| crystal | symmetry | case | theory | remark | result |
|---|---|---|---|---|---|
| Br atom adsorbed on H-terminated Ru(0001) (one H per fcc hollow) | - | coverage 0.99 per nm² | r2SCAN+rVV10 | a bond of the surface opens | total Bader charge summed over the adsorbate atoms, net of nuclear charge -0.33 e; ΔWF on adsorption -0.15 eV; magnitude of the net Hirshfeld spin moment on the adsorbate 0.00 Bohr magnetons |
| AlN(0001), with NH2 on three in four of the top Al atoms and NH3 on the rest | - | O atom (bonded to C and Al; accepting 2 H bonds from N) of intact adsorbed AlMe2(OiPr), coverage 1.00 per nm² | r2SCAN on r2SCAN+rVV10 geometries | the slab has an unscreened polarization field | net Bader charge of the oxygen atom in the ground state -1.38 e; Bader charge on O in the core-hole state, including the charge of the hole -0.80 e; screening electrons gained by the adsorbate with the core hole (Bader count, which overstates charge transfer) 0.12 |
| hafnium monosilicide | Pnma | V_Hf-V_Si divacancy | DFT-PBEsol | not checked against measurements | E_b for Si vacancy and Hf vacancy (energy cost of separating the pair) 0.58 eV |
| C | Fd-3m | interstitial Cr | DFT (r2SCAN) | this charge state isn't settled | nearest-neighbour Cr–C distance, charge state -2 1.75 Å |
| Cu2 cluster on Mo(110) | - | lowest form found, unreacted with the surface | DFT-PBEsol | the same calculation in r2SCAN+rVV10 missed its lab check | binding energy per atom relative to isolated adatoms (positive = bound) 0.14 eV; energy cost of splitting off one atom as an isolated adatom 0.27 eV; formation energy per atom with respect to bulk metal 0.20 eV; average energy per atom needed to remove all atoms of the cluster from the surface to vacuum as free atoms 3.88 eV |
| wz-AlN with a cation-site Gd concentration of 8.33% | - | (0001) film at -1% biaxial strain, one quasi-random Al44Gd4N48 cell | DFT-PBEsol | the same calculation in r2SCAN+rVV10 missed its lab check | thickness coupling coefficient kt² 6.7 % |
| H_i defect in amorphous In-Sn oxide, cation ratio In:Sn = 9:1 | - | 153-atom sample no. 5 | HISS + transition-state theory with r2SCAN prefactors | a learned potential made the glass; the activation energy is too high, to judge by measurements | effective activation energy of defect diffusion, charge state +1, 100 to 400 °C 0.99 eV; lg(D_0 / cm² s⁻¹), charge state +1, Arrhenius fit over 100–400 °C -2.6 |
| amorphous TiO2 surface bearing 4.1 OH groups per nm² | - | reaction O-[C4H12NSi]* + Hf(NMe2)4 → O-Hf(NMe2)3* + [C4H12NSi]NMe2* (Hf(NMe2)4 = tetrakis(dimethylamido)hafnium) at a full inhibitor layer of bis(dimethylamino)dimethylsilane (bound by SiMe2(NMe2)2 + H* → SiC4H12N* + C2H7N; 2.0 per nm²), 1.46 nm² cell, gas at 10 Pa | transition-state theory on HSE06-D3(BJ)//r2SCAN+rVV10 | not checked against measurements; from a constrained structure, not a true saddle; one patch of a glass that a learned potential made; the product can fall back, so it assumes a further step that takes 1 s; the true top may be higher; with estimated vibrations | common logarithm of the net per-site reaction rate in s⁻¹ at 150 °C, competition from other reactions ignored -10.6; common logarithm of the net per-site reaction rate in s⁻¹ at 250 °C, competition from other reactions ignored -12.2; common logarithm of the net per-site reaction rate in s⁻¹ at 350 °C, competition from other reactions ignored -13.3 |